DFT results

crystal & space group & functional & result \\
\hline
sodium aluminum dioxide & Pna2_1, no. 33 & BSE on r2SCAN & linear dichroism of the O K edge 1.14 Mb; depth of the O K edge's first peak under the conduction band by the Bethe-Salpeter equation -0.9 eV \\
Pt2CuIn & P4/mmm, no. 123 & r²SCAN & density 15.32 g/cm³; energy above competing phases 9 meV/atom; cohesive energy 4.83 eV/atom; states at Fermi level 0.27 per eV per atom \\
Sr2SnO4 & Imma & r²SCAN & net magnetic moment 0.00 μB/atom \\
Sr5Bi2O2 & P4/mmm, no. 123 & r2SCAN+rVV10 & volume 28.5 Å³/atom \\